Calculated properties

monoclinic MgZnGeO4 (Cm) | DFT-PBEsol | calculated electronic band gap 1.43 eV
trigonal Ba3YFe2O9 (P-3m1), neutral Ba vacancy (site 2 of 2), 30-atom supercell | vdW-DF-cx | D(E) averaged from about 0.4 eV below to about 0.4 eV above EF 0.285 states/eV per atom | spin polarization around the Fermi energy -41.69 % | cell spin magnetic moment 12.03 Bohr magnetons | largest single-site spin moment (m_max) 2.238 Bohr magnetons
tetragonal HgP2 (P4_32_12) | HISS | calculated electronic band gap 2.19 eV
orthorhombic Sc2Co2Si (Immm) | MACE-MPA-0 (machine-learned potential) | frequency of the lowest Γ-point optical mode (negative values denote imaginary frequencies) 137.6 cm^-1